- amorphous In-Ga-Zn oxide (In:Ga:Zn = 4:1:1), In atom (bonded to 5 O and 1 H; to 6 O without the defect; 2.40 Å from the defect) at an O vacancy holding one H (charge +1; as H on metal; the missing O was bonded to 2 In and 1 Ga; nearest metals Ga at 1.7 Å, In at 2.4 Å, In at 2.6 Å, In at 3.3 Å and In at 3.6 Å): LAK on r2SCAN geometries (remark: such values missed their lab check, which had only other elements; a learned potential made the glass) ¹¹⁵In C_Q 303 MHz